Computed values

[PBEsol on HSE06 geometries] HfO2 on SiO2 (both amorphous), interstitial H (charge -1; 0.9 Å into the amorphous SiO2 from the interface; nearest its centre are H at 0.0 Å, Si at 1.6 Å and Hf at 2.0 Å) in a stack (remark: atoms' shifts narrowly missed their lab check; one small model of the interface): initial-state ΔBE(O 1s) due to the defect (single atom, higher ΔBE of 2 site types 2.4 Å from defect center) = -0.19 eV, average initial-state O 1s BE shift due to the defect for 2 atoms 3.1 Å from its center = -0.06 eV, defect-induced chemical shift of the oxygen 1s binding energy (initial state, one atom, lower-valued of 2 environments at 3.2 Å from the defect centre) = -0.75 eV, initial-state ΔBE(O 1s) due to the defect (single atom, higher ΔBE of 2 site types 3.2 Å from defect center) = -0.08 eV, initial-state contribution to the defect-induced Si 2p binding-energy shift of an atom 3.2 Å from the defect's center = -0.53 eV, initial-state contribution to the defect-induced Si 2p binding-energy shift of an atom 3.3 Å from the defect's center = -0.08 eV
[PBEsol on HSE06 geometries] InGaZnO4 in P2/m, vacancy on the zinc sublattice neighboring a tungsten-on-indium substitution (V_Zn–W_In), Ga and Zn ordered in rows, charge +2, spin 1/2, on the In site with 6 O at a mean 2.19 Å, about C1 symmetry, nucleus: Zn with 4 O at 1.97 to 2.00 Å, 2.0 Å from the atom with the most spin (remark: not fully relaxed; the isotropic part lacks core polarization): isotropic hyperfine coupling constant of ⁶⁷Zn = -16.3 MHz, ⁶⁷Zn anisotropic hyperfine constant b (A∥ = a + 2b) = -2.26 MHz
[ωB97M-V//ωB97X-D3(BJ)] Cl⁺ fragment ion production via e⁻ + RuHCl2 → RuHCl + Cl⁺ + 2e⁻ in the gas phase (remark: not checked against measurements; a ground state's spin is unsure): thermochemical onset at 0 K = 16.80 eV
[RPBE//r²SCAN+rVV10] (100) HfF4, reaction Hf* + F* + C2H6(g) → Hf(C2H5)* + HF(g) at a top Hf atom (originally bonded to 6 F), 1.52 nm² slab cell (remark: not checked against measurements): reaction energy of the ligand's uptake = 2.65 eV
[HISS] near-interfacial V_O in an amorphous HfO2/InGa3Zn2O8 bilayer, both layers amorphous, layer: amorphous InGa3Zn2O8, distance from interface 2: 5.0 Å, bonded atoms: 2 Ga + 1 In (remark: one site in one model; a metastable level in HSE06; includes a wider rearrangement of the stack; the same calculation in HSE06 missed its lab check): (+1/0) charge transition level above the VBM of amorphous InGa3Zn2O8 = 2.55 eV
[r²SCAN+rVV10] B1 MgO with 8 substitutional Sr on the Mg sublattice per 16-formula-unit supercell, single SQS, zero stress, space group P1, pseudocubic axes with a ≤ b ≤ c (remark: not checked against measurements): a-axis length = 4.638 Å, b-axis lattice constant = 4.848 Å, c lattice parameter = 5.012 Å, V per formula unit = 28.15 Å^3, maximum deviation of the cell angles from 90° = 1.7 °
[r²SCAN] Cd-doped polar orthorhombic HfO2 (Pca2₁) with Cd on 3.12% of cation sites and charge-compensating vacancies on 1.56% of O sites, fully relaxed, one Hf31CdO63 SQS, uniform shift-across (SA) switching path through Pbcm, O passing through the cation planes (remark: not checked against measurements): energy barrier for polarization reversal = 176.7 meV per formula unit, energy difference between the reversed and initial states at fixed dopant positions = 0.0 meV per formula unit, c-axis spontaneous polarization, half the polarization change on switching = 67.2 μC/cm²
[B2GP-PLYP-D3(BJ)//ωB97X-D3(BJ)] gas-phase electron–SbCl3(OH2) collision process yielding the SbCl2(OH2)⁺ fragment ion, a neutral Cl atom and 2 free electrons (remark: not checked against measurements): thermochemical onset at 0 K = 10.51 eV
[HSE06 on r²SCAN+rVV10 geometries] a free-standing (011) film of 8 cation layers cut from polar orthorhombic (Pca21) HfO2, polar axis c, with 1 × (O²⁻ added on the positive face and O²⁻ taken off on the negative face) per 37 Å² cell (remark: not checked against measurements; includes the effect of the field from its faces' net charge; it may have no barrier to the lower form; rough, as the bare film leaves this phase; only metastable): per-pair energy of adding charges to the surfaces of the bare film (negative means energetically favourable) = 2.081 eV
[binary-encounter-Bethe (BEB) theory on Hartree-Fock orbitals with an ωB97M-V threshold] gaseous n-C4H10, name: butane (remark: not checked against measurements): 12 eV total electron ionisation (EI) cross-section = 0.129 Å², 15 eV total electron ionisation (EI) cross-section = 1.07 Å², 20 eV total electron ionisation (EI) cross-section = 3.60 Å², 30 eV total electron ionisation (EI) cross-section = 7.43 Å², 50 eV total electron ionisation (EI) cross-section = 10.6 Å², 70 eV total electron ionisation (EI) cross-section = 11.3 Å²
[r²SCAN+rVV10] Ca-doped tetragonal (P42/nmc) Hf0.5Zr0.5O2 with Ca on 3.12% of cation sites and compensating vacancies on 1.56% of O sites, epitaxially strained to the (111) plane of the polar phase at -3% biaxial strain, in its own lowest-energy orientation, single Zr16Hf15CaO63 SQS (remark: not checked against measurements; the tetragonal cell is distorted, and is tetragonal only on average): one third of the trace of the optical dielectric tensor = 4.71
[B2GP-PLYP-D3(BJ)//ωB97X-D3(BJ)] gas-phase electron–ReO2Cl3 collision process yielding the ReO2Cl2⁺ fragment ion, a neutral Cl atom and 2 free electrons (remark: not checked against measurements): thermochemical onset at 0 K = 10.73 eV